DFT results

Q: What does r²SCAN give for the (101) surface of V5Mn4Fe2 (I4/mmm)?
A: The surface energy is 2.44 J/m2.

Q: What does PBEsol give for the tetragonal AgBi2O6 (100) surface (P4_2/mnm, no. 136)?
A: The surface energy is 0.80 J/m2.

Task: estimate the r²SCAN+rVV10 result for the orthorhombic O5Sc2V (023) surface (Cmc2_1, no. 36) (remark: may be polar).
Answer: surface energy 1.02 J/m2

Q: What does r²SCAN give for the orthorhombic HfN3Re (132) surface (Cmcm, no. 63)?
A: The surface energy is 1.31 J/m2.